Q: What does r2SCAN give for LaNi2Sb2 (#12)?
A: The density of electronic states at εF is 0.45 per eV per atom.

Task: estimate the r2SCAN result for Ta4Nb3Cr (#123).
Answer: density of electronic states at εF 1.18 per eV per atom

Task: estimate the r2SCAN result for Ta4Nb3Mo2 (#2).
Answer: density of electronic states at εF 1.02 per eV per atom

Task: estimate the r2SCAN result for AuGaSn (#2).
Answer: density of electronic states at εF 0.31 per eV per atom

Q: What does r2SCAN give for SrFe2Al10 (#63)?
A: The density of electronic states at εF is 0.31 per eV per atom.

Task: estimate the r2SCAN result for ZrPd9Cu2 (#123).
Answer: density of electronic states at εF 0.82 per eV per atom

Task: estimate the r2SCAN result for Zr2Ir4GaSi3 (P-4m2).
Answer: density of electronic states at εF 0.50 per eV per atom

Q: What does r2SCAN give for La2NiCuC (#123)?
A: The density of electronic states at εF is 0.83 per eV per atom.

Q: What does r2SCAN give for Ca3Pd4Zn2 (#12)?
A: The density of electronic states at εF is 0.37 per eV per atom.

Task: estimate the r2SCAN result for NbCuZn (I4mm).
Answer: density of electronic states at εF 0.50 per eV per atom

Q: What does r2SCAN give for TiPdPt6 (#123)?
A: The density of electronic states at εF is 0.90 per eV per atom.

Task: estimate the r2SCAN result for YCo6Zn6 (#71).
Answer: density of electronic states at εF 0.30 per eV per atom

Q: What does r2SCAN give for SrMg2Ag2Sn2 (#166)?
A: The density of electronic states at εF is 0.23 per eV per atom.

Q: What does r2SCAN+rVV10 give for Sb16Te3 (#166)?
A: The density of electronic states at εF is 0.049 per eV per atom.

Q: What does r2SCAN+rVV10 give for TaNb2Te4Se2 (#156)?
A: The density of electronic states at εF is 0.36 per eV per atom.

Task: estimate the r2SCAN result for Pd7Au5 (#12).
Answer: density of electronic states at εF 1.00 per eV per atom